DFT results

Calculations on the reaction Hf(NMe2)2* + F* + Ga(NMe2)3(g) → Hf(NMe2)3* + GaF(NMe2)2(g) at a top Hf atom (originally bonded to 5 F and 1 O) on amorphous HfO2 with 6.7 F per nm² (1.19 nm² cell) with rev-vdW-DF2//r2SCAN+rVV10 (remark: not checked against measurements; one patch of a glass that a learned potential made; the surface is metastable, as it has a lower form) yield a reaction energy of the ligand uptake step of 0.60 eV.

Calculations on ZrO₂, antipolar o-phase (Pbca), Sn on 3.12% of cation sites, 1.56% of O sites vacant and uncompensated (zero pressure, one Zr₃₁SnO₆₃ SQS) with r2SCAN+rVV10 yield a Q_Bader(Sn), mean of 1.48 e, a Q_Bader(Zr), mean of 2.69 e and a Q_Bader(O), mean of -1.34 e.

Calculations on the gas-phase dissociative electron attachment e⁻ + Ru(allyl)Br(CO)2 → RuBr(CO)2 + allyl⁻ with B2GP-PLYP-D3(BJ)//ωB97X-D3(BJ) (remark: not checked against measurements) yield a 0 K thermochemical threshold energy of 2.08 eV.

With r2SCAN+rVV10, we obtain for Pca2₁ ZrO₂ with 3.12% Ca on cation sites, compensated by vacancies on 1.56% of O sites ((111) film, -1% biaxial strain, one Zr₃₁CaO₆₃ SQS) (remark: not checked against measurements) a cell parameter a of 5.250 Å, a lattice constant b of 5.049 Å and a unit-cell edge c of 5.087 Å.

Calculations on the gas-phase reaction Pt(EtCp)Me3 → PtMe3 + EtCp with a collision-limit estimate on ωB97M(2)//PBE0-D3(BJ) (remark: not checked against measurements; far from the other functionals) yield an upper bound on log10(k∞/s⁻¹) at 200 °C of -16.6, an upper bound on log10(k∞/s⁻¹) at 300 °C of -10.0 and an upper bound on log10(k∞/s⁻¹) at 400 °C of -5.3.

With RPBE on rev-vdW-DF2 geometries, we obtain for one Bi atom on free-standing monolayer 1H-TaS2 with one Ta vacancy (remark: the same calculation in r2SCAN+rVV10 missed its lab check) an E_b at the lowest-energy site, relative to the free atom (positive = bound) of 3.41 eV, a transition-state energy relative to the isolated atom, for passage through the sheet of -2.15 eV, an energy at the most stable site relative to an adatom on the pristine sheet of -1.97 eV and a relative energy of the pass-through transition state (zero: adatom on pristine sheet) of -0.71 eV.

With r2SCAN+rVV10, we obtain for o-ZrO₂ (Pca21) with Ce on 12.5% of cation sites in a clustered arrangement (stress-free conditions, Zr₂₈Ce₄O₆₄ computational cell, 32 formula units reversing polarization by the lowest-barrier unconstrained path located) a saddle-point volume per cation site of 34.81 Å^3 and a calculated band gap (at the transition state) of 2.5 eV.

Calculations on single Fe atom on freestanding 1H-phase MoS₂ monolayer with both S atoms removed from each of two neighbouring columns (adatom at its adsorption site, supercell with 77 sheet atoms) with r2SCAN+rVV10 yield a highest occupied level relative to vacuum on the atom side of -5.50 eV and a lowest unoccupied molecular orbital (LUMO) energy with respect to the vacuum on the atom's side of the sheet of -4.99 eV.

Calculations on a hydrogen-on-phosphorus substitution (HP) in gallium phosphide (GaP) (neutral, off-site H, vacancy–interstitial-like, defect concentration 1×10²⁰ cm⁻³) with r2SCAN + T-matrix and Boltzmann transport (remark: this method missed its lab check) yield an average defect scattering rate of 0.5 THz phonons from mass contrast alone of 0.0016 ns⁻¹, an average defect scattering rate of 1 THz phonons from mass contrast alone of 0.027 ns⁻¹, an average defect scattering rate of 1.5 THz phonons from mass contrast alone of 0.15 ns⁻¹, an average defect scattering rate of 2 THz phonons from mass contrast alone of 0.53 ns⁻¹ and an average defect scattering rate of 3 THz phonons from mass contrast alone of 4.6 ns⁻¹.

Calculations on the reaction N-H* + Si(nPr)(OMe)3 → N-Si(nPr)(OMe)2* + MeOH (Si(nPr)(OMe)3 = trimethoxy(propyl)silane) on AlN(0001) surface terminated by NH₂ on three quarters of the top Al and by NH₃ on the remaining quarter (1.00 nm² periodic slab model) with r2SCAN+rVV10 (remark: the polar slab has an unscreened field) yield a bond distance of the new Si-N bond in the final state of 1.71 Å.

Calculations on tetragonal ZrO₂:Ti (P42/nmc, Ti at 9.38% of cations) (zero pressure, one Zr₂₉Ti₃O₆₄ SQS) with r2SCAN+rVV10 (remark: the cell is held, and may deform if free) yield a mean Born effective charge on Ti atoms of 5.13 e, a mean Born effective charge on Zr atoms of 5.47 e and a mean Born effective charge on O atoms of -2.72 e.

Calculations on the gas-phase reaction Mo(acac)3 → Mo(acac)2 + acac (acac: acetylacetonato) with PBE0-D3(BJ) yield a Mo-O internuclear distance to the outgoing ligand in the undissociated reactant of 2.068 Å, a total WMBO to the leaving ligand of 0.90, a net Bader charge on the leaving group in the reactant of -0.70 e and a D_e to unrelaxed fragments of 584 kJ/mol.

With r2SCAN+rVV10 with PBEsol's Born charges and ε∞, we obtain for a rutile TiO₂ supercell (8 formula units) containing 1 oxygen vacancy and 2 Sc substituting for Ti (RuO₂-clamped (101) epitaxial film, most stable arrangement identified, space group P1, ideal rutile axis convention, fixed-strain monodomain values at 0 K) (remark: this method missed its lab check; r2SCAN+rVV10 missed a lab check of how strain shifts anatase's soft mode; undoped rutile TiO2 comes out much too soft) a through-thickness polarization induced by a 1 MV/cm field (polarity with the stronger response) of 3.73 μC/cm² and a stored energy density at an out-of-plane field of 1 MV/cm in the softer direction of 1.87 J/cm³.

Calculations on atomic H adsorbed on Rh(111) precovered with 15.9 Si per nm² (1.57 nm² cell) with RPBE//rev-vdW-DF2 (remark: the same calculation in rev-vdW-DF2 missed its lab check on clean surfaces; the clean surface's cell may differ in width) yield a coverage-induced change in adsorption energy from the clean surface (positive if weaker) of 0.46 eV.

With r2SCAN+rVV10, we obtain for a C atom (in C5H5; bonded to H and 2 C, and to Pt of the surface; one of 5 alike) of the adsorbed product of the step RuCp2 → Ru(C5H5)* + C5H5* on Pt(111) (clean surface) (0.94 nm⁻² coverage) (remark: the program warned about the relaxation's electronic state; the product may have lower forms) a r(C-H) of 1.08 Å, a min. C-C bond distance of 1.43 Å, a longest C–C bond length of 1.48 Å, a length of the C-Pt bond to the substrate of 2.18 Å and a vertical position with respect to the top non-H surface atom prior to adsorption of 2.2 Å.

With transition-state theory on r2SCAN+rVV10, we obtain for one NH3 molecule in low-density a-SiO₂ (diffusion bottleneck in a single cell, its center 2.79 Å from the closest atom of the guest-free glass, closest contact d(H–O) = 2.28 Å) (remark: not checked against measurements; the glass is a bond-switching model; what the saddle joins is unconfirmed; the top is approximate, as no saddle converged; uncertain by an order of magnitude or more; a real film may be far more permeable) a log10 of that cell's dilute-gas permeability in mol/(m s Pa) at 200 °C of -12.8, a log10 of that cell's dilute-gas permeability in mol/(m s Pa) at 400 °C of -13.2 and a log10 of that cell's dilute-gas permeability in mol/(m s Pa) at 900 °C of -13.4.

With transition-state theory on rev-vdW-DF2//r2SCAN+rVV10, we obtain for the reaction C (second layer) + Ge (top layer) → C (top layer) + Ge (second layer) (direct exchange between the top two layers; the two bonded atoms swap places directly, with no adatom or vacancy to help) on Cl-covered Ge(001)-2×1 (2.56 nm² cell) (remark: not checked against measurements) a log₁₀ of the first-order rate constant for barrier crossing at 300 °C, in s⁻¹ of -7.2, a log₁₀ of the first-order rate constant for barrier crossing at 400 °C, in s⁻¹ of -4.2 and a log₁₀ of the first-order rate constant for barrier crossing at 500 °C, in s⁻¹ of -1.9.

With PBEsol on rescaled r2SCAN geometries, we obtain for a free-standing 1.19 nm thick (111) film of silver (Ag) (Fm3̄m) (thickness 5 ML, temperature 300 K, current direction [12̄1]) (remark: not checked against measurements) a ballistic Landauer conductance per unit width at μ − E_F = -0.2 eV of 13.1 G₀/nm, a ballistic Landauer conductance per unit width at μ − E_F = -0.1 eV of 13.1 G₀/nm, a ballistic Landauer conductance per unit width at μ − E_F = +0.1 eV of 13.2 G₀/nm and a ballistic Landauer conductance per unit width at μ − E_F = +0.2 eV of 13.4 G₀/nm.

With CCSD(T)//ωB97X-D3(BJ), we obtain for the gas-phase dissociative ionization e⁻ + Te(SiH3)Cl → TeCl⁺ + SiH3 + 2 e⁻ (remark: not checked against measurements) a 0 K thermochemical threshold energy of 11.33 eV.

Calculations on interstitial Co in zinc-blende AlAs (F-43m) with r2SCAN with HSE06 band edges (remark: a lower state may be missing; a further charge may be stable) yield a most positive thermodynamically stable charge state of 1 e and a lowest thermodynamically stable charge state of -1 e.

Calculations on gaseous ZrClBr3⁻ (doublet, anion of: tribromochlorozirconium) with ωB97X-D3(BJ) yield a ZPVE of 0.088 eV, a min. harmonic vib. freq. of 36 1/cm and a maximum harmonic wavenumber ν̃_max of 352 1/cm.

Calculations on interstitial H in amorphous Ga-Zn oxide (Ga:Zn = 2:1) with DD-PBE0 + transition-state theory with r2SCAN prefactors (remark: a learned potential made the glass; the activation energy is too high, to judge by measurements) yield a σ_Ea of the defect diffusion coefficient over samples, charge +1, 100 to 400 °C of 0.12 eV.

Calculations on the gas-phase DEA reaction WHCl₅ + e⁻ → WCl₅ + H⁻ with ωB97M-V//ωB97X-D3(BJ) (remark: not checked against measurements) yield a 0 K thermochemical threshold energy of 0.47 eV.

Calculations on an isolated neutral Cd–Sb atom pair (lowest electronic state found, classical scattering, repulsive part of the potential, vs. center-of-mass energy) with scalar-relativistic r2SCAN (remark: not checked against measurements) yield a diffusion cross section at 100 eV of 5.44 Å², a diffusion cross section at 300 eV of 3.58 Å², a diffusion cross section at 1000 eV of 2.02 Å² and a diffusion cross section at 3000 eV of 1.10 Å².

Calculations on the fcc Cu(111) / 1 atomic plane of rock-salt TiN(001) / fcc Cu(111) junction (stack listed bottom to top, 5:3:5 surface unit cells, maximum strain 2.3%, twist between close-packed rows of successive crystals 14° then 14°, leads aligned) with RPBE (remark: the same calculation in r2SCAN missed its lab check; an idealized interface) yield a thermodynamic work of adhesion, upper copper on TiN of 1.10 J/m^2.

With r2SCAN+rVV10, we obtain for the reaction Si2H5* + H* → SiH2* + SiH4(g) (elimination from an adsorbed fragment; the group's SiH3 leaves with the other site's H) at neighbouring atoms of two dimers in one row (Si-Si2H5 and Si-H) on otherwise hydrogen-covered silicon (001)-(2×1) surface (2.36 nm² simulation cell) (remark: not checked against measurements) an activation energy barrier (E_a) of 2.56 eV and a reverse barrier height with respect to the products in their adsorbed state of 1.54 eV.

Calculations on the CHNH* fragmentation step giving CH* + NH* on an Mo(111) slab with RPBE//rev-vdW-DF2 yield a barrier height from the adsorbed reactant to the transition state of 0.40 eV.

Calculations on interstitial oxygen in amorphous indium gallium zinc oxide (In:Ga:Zn = 1:1:4) (at a site where it rests at charge 0 as a peroxide ion, with O bonded to Zn at 2.03 Å, Zn at 2.10 Å, Zn at 2.11 Å, and O bonded to Zn at 1.96 Å, In at 2.26 Å) with HSE06 (relaxed in HSE06) (remark: a learned potential made the glass; not checked against measurements, and a related check on crystals missed; one site in one model) yield an effective Hubbard correlation energy U of the defect of -0.78 eV.

Calculations on the gas-phase reaction NbCl4Br → NbCl4 + Br with PBE0-D3(BJ) yield a Nb-Br internuclear distance to the outgoing ligand in the undissociated reactant of 2.413 Å, a total WMBO to the leaving ligand of 1.10, a relaxed force constant of the bond that breaks of 185 N/m, a net Bader charge on the leaving group in the reactant of -0.41 e and a D_e to unrelaxed fragments of 342 kJ/mol.

With scalar-relativistic PBE0, we obtain for an isolated neutral Ar–Os atom pair (lowest-energy state found, with respect to the isolated atoms) (remark: not checked against measurements) an interaction energy at a separation of 0.7 Å of 605.2 eV, an interaction energy at a separation of 0.8 Å of 365.5 eV and an interaction energy at a separation of 0.9 Å of 224.2 eV.

With r2SCAN on r2SCAN+rVV10 geometries, we obtain for a C atom (in CH3O; bonded to 3 H and O) of reacted MeOH (split into CH3O (on Ga) and H (on O)) on OH-terminated amorphous InGaZnO₄ (6.9 OH nm⁻²) (0.86 nm⁻² coverage) (remark: one small patch, and a learned potential made the glass; the surface is metastable, as it has a lower form; other products may be lower) a Bader effective charge of carbon in the ground state of 0.50 e, a final-state partial charge on C from Bader analysis, including the charge of the core hole of -0.57 e and a gain in QTAIM electron population of the adsorbate due to the core hole (exaggerates the charge transfer) of 0.14.

With r2SCAN+rVV10, we obtain for a shorted capacitor of tetragonal (P4mm) BaTiO3 (001) between Ir(001) electrodes (17 cation planes thick, ending in BaO, fcc Ir strained to fit the film, abrupt single-domain model, planes counted from the interface that the polarization points away from) (remark: not checked against measurements) a mean net Bader charge on the cations of cation layer 7 of 1.57 e, a mean net Bader charge on the cations of cation layer 8 of 2.28 e, a mean net Bader charge on the cations of cation layer 9 of 1.57 e, a mean net Bader charge on the cations of cation layer 10 of 2.28 e, a mean net Bader charge on the cations of cation layer 11 of 1.57 e and a mean net Bader charge on the cations of cation layer 12 of 2.28 e.